Simulation summary

At the HSE06 with spin–orbit coupling level, CuPt-ordered AsIn2P shows a relaxation-time-normalized electrical conductivity of the undoped crystal at 600 K of 0.0019 ×10¹⁸ per Ω m s and a relaxation-time-normalized electrical conductivity of the undoped crystal at 900 K of 0.042 ×10¹⁸ per Ω m s.

According to r²SCAN, Hg2Mo2O7 (P-1) (T = 300 K) has a median heat-carrier speed in the least thermally conductive direction of 1.0 km s⁻¹ and a median lifetime of the phonons responsible for heat conduction along the hardest heat-flow direction of 9.9 ps.

At the r2SCAN with spin–orbit coupling level, negative charge carriers (e⁻) in AlInSe6Zn3 (R3) shows a S (600 K, doping 1e+18 cm⁻³) of -368 uV/K, a S (600 K, doping 1e+19 cm⁻³) of -183 uV/K and a S (600 K, doping 1e+20 cm⁻³) of -60 uV/K.

According to r²SCAN, Na2TeO3 (sodium tellurite) (P21/c) (remark: without LO-TO splitting) has a maximum zone-center phonon frequency (no LO-TO splitting) of 732 cm^-1.